Computed values

We ran HSE06 on a substitutional nitrogen impurity at the oxygen site neighboring a substitutional nitrogen impurity at the oxygen site in rutile SnO$_{2}$ in No. 136 (minimum-energy configuration at every charge state) (remark: the supercell may bias an open shell's anisotropy; not checked against measurements) and found that its ΔE$_{f}$ (q = -1, E$_{F}$ = E$_{VBM}$) at a hydrostatic volume change ΔV/V$_{0}$ = -1.5% is 119 meV, its ΔE$_{f}$ (q = -1, E$_{F}$ = E$_{VBM}$) at a hydrostatic volume change ΔV/V$_{0}$ = +1.5% is -118 meV, its formation enthalpy change of the defect in charge state -1 with -2% equibiaxial strain in the (001) plane, Fermi energy at the valence-band edge is 188 meV, its formation enthalpy change of the defect in charge state -1 with +2% equibiaxial strain in the (001) plane, Fermi energy at the valence-band edge is -169 meV, its ΔE$_{form}$ (-1% strain, uniaxial stress ∥ [100], q = -1, E$_{F}$ at VBM, most stable orientation) is 8 meV and its ΔE$_{form}$ (+1% strain, uniaxial stress ∥ [100], q = -1, E$_{F}$ at VBM, most stable orientation) is -29 meV. We ran r²SCAN ΔSCF on an O atom (bonded to 2 Zr at 2.10 to 2.13 Å and 2 Hf at 2.15 to 2.35 Å; 4.4 Å into the orthorhombic Hf0.5Zr0.5O2 from the electrode's outer plane that the polarization points away from) in a stack of orthorhombic Hf0.5Zr0.5O2 between W(001) electrodes (remark: atoms' shifts narrowly missed their lab check; one small model of the interface; the shift's zero is unsure by a few tenths of an eV) and found that its O 1s core-level shift relative to the mean binding energy in orthorhombic Hf$_{0.5}$Zr$_{0.5}$O$_{2}$ 3 to 5.5 Å from the metal is 0.54 eV. When an ordered monolayer of the phosphonic acid C4H11O3P (R-PO(OH)2 → RPO3H* + H*, R = butyl, H* on a surface anion) on bare wurtzite ZnO(10-10) is calculated with optB88-vdW on rev-vdW-DF2 geometries (remark: not checked against measurements; a small difference, which magnifies errors; at one density or more, a proton has passed between the heads, so the equation gives their average form), the grafting energy per additional molecule between grafting densities of 2.98 and 3.98 nm⁻² (negative = favourable) is -2.3 eV. We ran r²SCAN+rVV10 on wurtzite-type GaN with indium substituted on 16.7% of the cation sites ((0001) epitaxial film, +1% biaxial strain, alloy modeled by one Ga$_{40}$In$_{8}$N$_{48}$ SQS) (remark: not checked against measurements) and found that its lattice parameter a is 3.269 angstrom and its c-axis lattice parameter is 5.231 angstrom. When Al(C$_{2}$H$_{5}$)Cl$_{2}$(a) → Al(C$_{2}$H$_{5}$)Cl(a) + Cl(a) on the Al-terminated (001) face of θ-CuAl$_{2}$ is calculated with rev-vdW-DF2, the r(Al···Cl) of the scissile bond in the transition structure is 3.22 angstrom, the rigid-slab imaginary frequency at the first-order saddle point, given as a positive number is 71 cm⁻¹, the q$_{Bader}$(ads) at the TS is -1.34 e and the ΔE$_{ZPE}$‡ for the forward reaction is -0.02 eV. We ran B3LYP-D4/C-PCM with no outer waters on the aqueous [MnF(OH)(H$_{2}$O)$_{4}$]⁺ ion (quintet complex with an octahedral structure) and found that its O–H distance for the bond involving the most positive hydrogen atom is 0.972 angstrom, its zero-point vibrational energy is 295.8 kJ mol⁻¹ and its Mn coordination number is 6. We ran rev-vdW-DF2 on r²SCAN+rVV10 geometries on one Mg atom on free-standing pristine monolayer 1T-PtSe2 (remark: the same calculation in r2SCAN+rVV10 missed its lab check; may not be converged) and found that its E$_{b}$ at the lowest-energy site, relative to the free atom (positive = bound) is 1.52 eV and its energy at the penetration transition state, referenced to the free atom is 0.35 eV. We ran rev-vdW-DF2 on the surface reaction CH$_{3}$CH$_{2}$CH$_{2}$CH$_{3}$_ads → CH$_{3}$CH$_{2}$CH$_{2}$CH$_{2}$_ads + H_ads on single-crystal Rh(111) (remark: this method missed its lab check) and found that its energy barrier for the surface reaction from the adsorbed initial state is 0.63 eV and its transition-state energy referenced to the vapor-phase reactant is 0.07 eV.